{"formula": "Ti2VSi2", "sg": "P4/mbm", "case": "-0.5% uniaxial strain along [110]", "xc": "HSE06", "lowest zone-center optical phonon frequency (negative if imaginary) [cm^-1]": 148.5}
{"formula": "MnO2", "sg": "Pnnm", "case": "at 4.5 GPa", "xc": "MACE-MPA-0 (machine-learned potential)", "remark": "doubtful", "lowest zone-center optical phonon frequency (negative if imaginary) [cm^-1]": 99.72}
{"formula": "cubic TaC", "case": "-1.5% uniaxial strain along [111]", "xc": "PBEsol", "lowest zone-center optical phonon frequency (negative if imaginary) [cm^-1]": 565.6}
{"formula": "SrLi2", "sg": "P6/mmm", "xc": "HSE06", "lowest zone-center optical phonon frequency (negative if imaginary) [cm^-1]": 121.7}
{"formula": "Mo2Ag2Cu", "sg": "I4mm", "case": "+1.6% uniaxial strain along [001]", "xc": "MACE-MPA-0 (machine-learned potential)", "lowest zone-center optical phonon frequency (negative if imaginary) [cm^-1]": 68.45}
{"formula": "Ca8Cd3Ag", "sg": "P422", "case": "on the lattice of Ca8Zn3Ag", "xc": "PET-MAD-S 1.6 (machine-learned potential)", "lowest zone-center optical phonon frequency (negative if imaginary) [cm^-1]": 34.54}
{"formula": "PbSi3", "sg": "P-6m2", "xc": "PET-MAD-S 1.6 (machine-learned potential)", "lowest zone-center optical phonon frequency (negative if imaginary) [cm^-1]": 34.72}
{"formula": "In3AlNSb3", "sg": "Amm2", "xc": "r2SCAN", "lowest zone-center optical phonon frequency (negative if imaginary) [cm^-1]": 37.54}
{"formula": "Ru2AuAl3", "sg": "Cmmm", "xc": "PBEsol", "lowest zone-center optical phonon frequency (negative if imaginary) [cm^-1]": 104.0}
{"formula": "Cd4HgS4Te", "sg": "Imm2", "case": "+2% biaxial strain in the (001) plane", "xc": "HSE06", "lowest zone-center optical phonon frequency (negative if imaginary) [cm^-1]": 31.26}
{"formula": "MgBe3Se3Te", "sg": "Pmm2", "xc": "PET-OMAD-S (machine-learned potential)", "lowest zone-center optical phonon frequency (negative if imaginary) [cm^-1]": 66.61}
{"formula": "CaCdAl8O14", "sg": "C2", "case": "+1.5% uniaxial strain along [010], other dimensions held", "xc": "r2SCAN", "lowest zone-center optical phonon frequency (negative if imaginary) [cm^-1]": 103.4, "average high-frequency dielectric constant": 2.779, "static refractive index n(0) averaged over directions": 1.667}